First-principles data

unsupported 6-cation-layer HfO$_{2}$ (100) slab cleaved from the monoclinic P21/c phase, 2 O replaced by NH on each surface per 27 Å² cell by r²SCAN+rVV10 (remark: not checked against measurements) -> ⟨M–NH$_{2}$⟩ bond length for surface NH$_{2}$ shared by 2 metal centers 2.25 Å, average Bader charge of surface NH$_{2}$ bonded to 2 cations -0.60 e, mean surface M–(μ_2-O) bond distance 2.00 Å, average Bader charge of 2-fold coordinated surface O -1.28 e, mean surface M–(μ_4-O) bond distance 2.22 Å, average Bader charge of 4-fold coordinated surface O -1.38 e
unsupported 6-cation-layer (010) slab cleaved from ferroelectric o-Hf$_{0.5}$Zr$_{0.5}$O$_{2}$ (Pca21), polar axis [001], Hf planes alternating with Zr planes, NH-for-O substitution at a coverage of 2 per 27 Å² on each surface by r²SCAN+rVV10 (remark: not checked against measurements) -> ⟨M–NH$_{2}$⟩ bond length for surface NH$_{2}$ shared by 2 metal centers 2.28 Å, average Bader charge of surface NH$_{2}$ bonded to 2 cations -0.61 e, mean surface M–(μ_2-O) bond distance 2.00 Å, average Bader charge of 2-fold coordinated surface O -1.28 e, mean surface M–(μ_4-O) bond distance 2.21 Å, average Bader charge of 4-fold coordinated surface O -1.38 e
unsupported (10$\bar{1}$0) slab of corundum-type α-Al$_{2}$O$_{3}$ (space group R$\bar{3}$c) containing 12 cation layers, indexing cell 4.8 Å × 4.8 Å × 13.0 Å, NH$_{3}$ uptake of 2 per 62 Å² per side by r²SCAN+rVV10 (remark: not checked against measurements) -> ⟨M–NH$_{2}$⟩ bond length for surface NH$_{2}$ shared by 2 metal centers 1.97 Å, average Bader charge of surface NH$_{2}$ bonded to 2 cations -0.79 e, mean surface M–(μ_2-O) bond distance 1.76 Å, average Bader charge of 2-fold coordinated surface O -1.65 e, mean surface M–(μ_3-O) bond distance 1.86 Å, average Bader charge of 3-fold coordinated surface O -1.64 e
unsupported 8-cation-layer (101) slab cleaved from ferroelectric o-ZrO$_{2}$ (Pca21), c-axis polarization, 3 NH$_{3}$ added to each side of the slab, in-plane cell area 37 Å² by r²SCAN+rVV10 (remark: not checked against measurements; it may have no barrier to the lower form; only metastable) -> average cation–NH$_{2}$ bond length for 2-fold coordinated NH$_{2}$ on the negative polar surface 2.31 Å, mean Bader charge of μ_2-NH$_{2}$ on the face at the negative end of the polarization -0.64 e, average bond length of NH$_{3}$ coordinated to 1 cation on the negatively polarized surface 2.40 Å, mean q$_{Bader}$ of NH$_{3}$ bound to 1 cation (P− surface) 0.05 e, mean d(M–O_2c) at the P⁻ surface 2.00 Å, mean Bader charge on O atoms coordinated to 2 cations on the negatively poled surface -1.27 e